According to r2SCAN+rVV10, LiCl(100)/InN(10-10) has a work of separation of 0.851 J/m², a shortest distance across of 1.96 Å and an interface dipole of -0.330 eV. At the r2SCAN+rVV10 level, cubic ZnS(110)/BaS(100) shows a work of separation of 0.402 J/m², a shortest distance across of 2.36 Å and an interface dipole of 1.59 eV. According to r2SCAN+rVV10, Ag(100)/SnF4(001), fit 2 (remark: this method failed a lab check: work of separation) has a work of separation of 0.548 J/m². According to r2SCAN+rVV10, F-43m CdS(110) on F-43m CuI(110) has a work of separation of 0.846 J/m², a shortest distance across of 2.22 Å and an interface dipole of 0.0954 eV.